Computed values

[r²SCAN+rVV10] C2/m Nb6C5(110) on I4/mmm Sr2ZnN2(001) (remark: this method failed a lab check: work of separation): work of separation W_sep = 1.90 J m-2
[r²SCAN+rVV10] film of orthorhombic Cu3Ge (100) on orthorhombic Ag2SiO3 (010) (remark: this method failed a lab check: work of separation): work of separation W_sep = 1.63 J m-2
[r²SCAN+rVV10] film of cubic TaRuSb (100) on cubic SrS (100): work of separation W_sep = 1.34 J m-2, minimum atom–atom distance between film and substrate = 2.61 angstrom, interfacial dipole energy = 2.00 eV
[r²SCAN+rVV10] film of tetragonal NbAs (101) on hexagonal MoTe2 (0001) (remark: this method failed a lab check: work of separation): work of separation W_sep = 0.62 J m-2
[r²SCAN+rVV10] film of hexagonal C (0001) on tetragonal Ni3P (110): work of separation W_sep = 0.51 J m-2, minimum atom–atom distance between film and substrate = 3.03 angstrom, work function of C minus that of Ni3P = -0.45 eV
[r²SCAN+rVV10] film of cubic Cu (110) on tetragonal NbO2 (100) (remark: this method failed a lab check: work of separation): work of separation W_sep = 1.12 J m-2
[r²SCAN+rVV10] Fe(110) on ZrO2(110) (polar orthorhombic hafnia structure) (remark: this method failed a lab check: a work of adhesion's change between two substrates): work of separation W_sep = 1.68 J m-2, adhesion work (no more than twice the surface energy of the metal) = 1.68 J m-2, Young's contact angle = 114 deg; vs experimental value: Fe on ZrO2: work of adhesion = 1.37 J/m² (liquid metal, in Ar + H2, sessile drop contact angle)
[r²SCAN+rVV10] film of rhombohedral RbSmS2 (10-14) on orthorhombic BiNbO4 (100): work of separation W_sep = 0.87 J m-2, minimum atom–atom distance between film and substrate = 2.30 angstrom, interfacial dipole energy = -0.73 eV
[r²SCAN+rVV10] film of orthorhombic SrSn (010) on orthorhombic Si2CN4 (100) (remark: this method failed a lab check: work of separation): work of separation W_sep = 0.88 J m-2
[r²SCAN+rVV10] P63/mmc BaNiO3(10-10) on P-3m1 CaMg2Sb2(10-11): work of separation W_sep = 0.99 J m-2, minimum atom–atom distance between film and substrate = 2.03 angstrom, interfacial dipole energy = -1.50 eV
[r²SCAN+rVV10] P63mc AlN(10-10) on Pnma Sr2Ge(100): work of separation W_sep = 1.40 J m-2, minimum atom–atom distance between film and substrate = 2.55 angstrom, interfacial dipole energy = 1.21 eV
[r²SCAN+rVV10] film of tetragonal TiAl3 (112) on tetragonal TiAl (101): work of separation W_sep = 3.77 J m-2, minimum atom–atom distance between film and substrate = 2.72 angstrom, work function of TiAl3 minus that of TiAl = -0.18 eV
[r²SCAN+rVV10] film of trigonal Sb2Te (0001) on monoclinic In2Ge2O7 (010) (remark: this method failed a lab check: work of separation): work of separation W_sep = 0.62 J m-2
[r²SCAN+rVV10] film of cubic CaTe (100) on tetragonal AgLaOS (001): work of separation W_sep = 0.91 J m-2, minimum atom–atom distance between film and substrate = 2.70 angstrom, interfacial dipole energy = -0.98 eV
[r²SCAN+rVV10] Ni(001) on ZnO(10−10) (wurtzite structure) (remark: this method failed a lab check: a work of adhesion's change between two substrates): work of separation W_sep = 2.19 J m-2, adhesion work (no more than twice the surface energy of the metal) = 2.19 J m-2, Young's contact angle = 104 deg
[r²SCAN+rVV10] P63/mcm Zr5Al3C(10-10) on I41/amd TiO2(112) (remark: this method failed a lab check: work of separation): work of separation W_sep = 1.72 J m-2